- CH3C(CH2)NCCH2_ads → CH3C(CH)NCCH2_ads + H_ads on silicon-terminated CoSi2(111): optB88-vdW//rev-vdW-DF2 (remark: the same calculation in rev-vdW-DF2 missed its lab check) activation barrier from the adsorbed reactant 0.61 eV, energy of the transition state relative to the gas-phase reactant -1.68 eV